Computed values

Within r2SCAN+rVV10 with HSE06 band edges, KNO₃(112̄0) [R3m]/CuGaSe₂(101) [I4̄2d], coincidence cell 2 is found to have a VBM of KNO₃ relative to CuGaSe₂ of -2.91 eV and a CBM of KNO₃ relative to CuGaSe₂ of 0.777 eV. GaAs(110) [F4̄3m]/Al₂O₃(100) [C2/m], coincidence cell 2 was studied in r2SCAN+rVV10 with HSE06 band edges, where its VBM of GaAs relative to Al₂O₃ equals 2.47 eV and its CBM of GaAs relative to Al₂O₃ equals -2.86 eV. Measurements on the interface of GaAs with Al2O3 find a valence band offset of 3.67 eV (GaAs's edge is the higher, film, HR-XPS core-level) and a conduction band offset of 2.09 eV (Al2O3's edge is the higher, (100) face, ALD film on S-passivated n-GaAs, XPS and energy loss).